Simulation summary

Q: What does r2SCAN give for a pair made of magnesium replacing hafnium and sulfur replacing oxygen in monoclinic HfO2 (charge -2, on the O site with 3 Hf at 2.04 to 2.14 Å) (remark: such values missed their lab check, which had only other elements; the frozen core may make Hf's shifts 10 to 20% too large)?
A: The initial-state contribution to the Hf 4f XPS binding-energy shift from the pristine crystal, averaged over 2 atoms 3.1 Å from the defect centre is -0.46 eV, the initial-state chemical shift of the hafnium 4f binding energy for one atom 3.2 Å from the centre of the defect, referenced to the perfect lattice is -0.45 eV, the initial-state chemical shift of the hafnium 4f binding energy for one atom 3.4 Å from the centre of the defect, referenced to the perfect lattice is -0.43 eV and the initial-state chemical shift of the hafnium 4f binding energy for one atom 3.9 Å from the centre of the defect, referenced to the perfect lattice is -0.53 eV.